Computed values

[DFT (r2SCAN)] cadmium telluride (CdTe) [F-43m, No. 216], strained along the (111) plane normal, no lateral cell relaxation (remark: not checked against measurements): ideal strength under uniaxial strain (first maximum of the true stress) = 6.08 GPa, engineering tensile strain at peak stress = 13.5 %, ideal strength divided by the uniaxial-strain modulus = 0.090